{"formula": "clean Ge(111)-(2×2) adatom reconstruction", "case": "reaction InCl3(g) → InCl2* + Cl* (dissociative adsorption; InCl2 goes to the Ge rest atom and Cl to the Ge adatom) at an adatom and the nearest rest atom (bare Ge and bare Ge), periodic surface cell, 1.66 nm²", "xc": "r2SCAN+rVV10", "remark": "the saddle may be that of another motion", "zero-point energy correction to the activation energy from the adsorbed state [eV]": 0.01, "zero-point energy correction to the transition-state energy relative to the separated reactants [eV]": 0.02}